TaReS2Te2 [P3m1], -0.75% biaxial strain in the (0001) plane by PBE+D3(BJ) -> electronic density of states near the Fermi level (within about 0.2 eV) 0.863 states/eV per atom, strain energy Es 0.937 meV per atom, mean in-plane stress σ∥ (positive = tensile) -0.951 GPa